Computed values

crystal, symmetry, system, functional, remark, result
ordered LiTa0.5Nb0.5O3, No. 5, "-4.5% biaxial strain in the (001) plane, other dimensions held", MACE-MPA-0 (machine-learned potential), -, total energy per atom referenced to zero strain 41.15 meV per atom; mean biaxial stress (tension positive) -12.73 GPa
WN, P63mc, +2% biaxial strain in the (0001) plane, MACE-MPA-0 (machine-learned potential), -, total energy per atom referenced to zero strain 10.70 meV per atom; mean biaxial stress (tension positive) 6.250 GPa
molybdenum(IV) sulfide, -, "2D sheet, -0.8% uniaxial strain in its plane, at right angles to a shortest lattice vector", REBO (force field), -, total energy per atom referenced to zero strain 0.818 meV per atom; uniaxial stress (tension positive) -1.131 N/m
copper, No. 225, "+2% biaxial strain in the (001) plane, other dimensions held", PET-OMAD-S (machine-learned potential), -, total energy per atom referenced to zero strain 8.583 meV per atom; mean biaxial stress (tension positive) 5.690 GPa
GeSi2N4, No. 9, +2% biaxial strain in the (001) plane, GFN1-xTB (tight binding), -, total energy per atom referenced to zero strain 9.147 meV per atom; mean biaxial stress (tension positive) 6.579 GPa
ordered Zr0.25Ti0.75O2, No. 21, +1.5% biaxial strain in the (010) plane, LDA+U, -, total energy per atom referenced to zero strain 5.421 meV per atom; mean biaxial stress (tension positive) 4.776 GPa
vanadium dichloride, No. 12, +1.5% shear strain between [010] and [001], PET-OMat-S+D3(BJ) (machine-learned potential), doubtful: it relaxed to a cell whose proportions differ from the given one's by over 8%, total energy per atom referenced to zero strain 0.091 meV per atom; shear stress component 0.096 GPa
Si3GeC2, Cc, "+2.4% biaxial strain in the (001) plane, other dimensions held", PBEsol, -, total energy per atom referenced to zero strain 17.80 meV per atom; mean biaxial stress (tension positive) 8.915 GPa
ordered Mg0.2Zn0.8O, No. 119, "-2.25% uniaxial strain along [001], other dimensions held", SevenNet-0 (machine-learned potential), -, total energy per atom referenced to zero strain 2.928 meV per atom; uniaxial tensile stress (negative in compression) -3.380 GPa
GaInO3, No. 148, "+2% biaxial strain in the (0001) plane, other dimensions held", PBE, -, total energy per atom referenced to zero strain 12.07 meV per atom; mean biaxial stress (tension positive) 7.981 GPa
L12 PtFe3, -, +2.4% biaxial strain in the (001) plane, MEAM (force field), -, total energy per atom referenced to zero strain 4.671 meV per atom; mean biaxial stress (tension positive) 2.067 GPa
copper(II) oxide, No. 194, +2% biaxial strain in the (0001) plane, PBE+D3(BJ), -, total energy per atom referenced to zero strain 13.42 meV per atom; mean biaxial stress (tension positive) 7.914 GPa
Ga3Rb, No. 119, -2.4% biaxial strain in the (100) plane, SevenNet-0+D3(BJ) (machine-learned potential), -, total energy per atom referenced to zero strain 4.301 meV per atom; mean biaxial stress (tension positive) -1.182 GPa
Ga3PAs2, Pmm2, +1% biaxial strain in the (100) plane, PET-OMat-S (machine-learned potential), -, total energy per atom referenced to zero strain 1.996 meV per atom; mean biaxial stress (tension positive) 1.388 GPa
wurtzite boron nitride, -, +3% uniaxial strain along [0001], MACE-MPA-0+D3(BJ) (machine-learned potential), -, total energy per atom referenced to zero strain 14.82 meV per atom; uniaxial tensile stress (negative in compression) 26.35 GPa
antifluorite disodium sulfide, No. 225, +0.8% biaxial strain in the (001) plane, PBE, -, total energy per atom referenced to zero strain 0.431 meV per atom; mean biaxial stress (tension positive) 0.478 GPa
ordered Ge0.375Si0.625, No. 35, -1.6% uniaxial strain along [010], PBEsol, -, total energy per atom referenced to zero strain 2.536 meV per atom; uniaxial tensile stress (negative in compression) -2.412 GPa
Ge2Ga2Te5, R3m, "+1.5% biaxial strain in the (0001) plane, other dimensions held", LDA, -, total energy per atom referenced to zero strain 4.617 meV per atom; mean biaxial stress (tension positive) 1.808 GPa
ordered Sb2Se0.75Te0.25, No. 156, -1.2% biaxial strain in the (0001) plane, r2SCAN, -, total energy per atom referenced to zero strain 1.597 meV per atom; mean biaxial stress (tension positive) -0.843 GPa
gamma-gallium(II) selenide, -, "+2.4% biaxial strain in the (0001) plane, other dimensions held", PET-OMAD-S+D3(BJ) (machine-learned potential), -, total energy per atom referenced to zero strain 9.707 meV per atom; mean biaxial stress (tension positive) 2.687 GPa
GaIn2P2As, No. 156, "+3% biaxial strain in the (10-10) plane, other dimensions held", GFN1-xTB (tight binding), -, total energy per atom referenced to zero strain 20.08 meV per atom; mean biaxial stress (tension positive) 3.992 GPa
Sn2Ba3, No. 96, -1% uniaxial strain along [001], PBEsol, -, total energy per atom referenced to zero strain 0.636 meV per atom; uniaxial tensile stress (negative in compression) -0.506 GPa
BO2N, -, "2D sheet, +0.5% uniaxial strain in its plane, at right angles to a shortest lattice vector", LDA, -, total energy per atom referenced to zero strain 0.126 meV per atom; uniaxial stress (tension positive) 0.729 N/m
Fe3Mn, No. 10, +1.12% shear strain between [001] and [010], PET-OMat-S (machine-learned potential), -, total energy per atom referenced to zero strain 0.461 meV per atom; shear stress component 1.173 GPa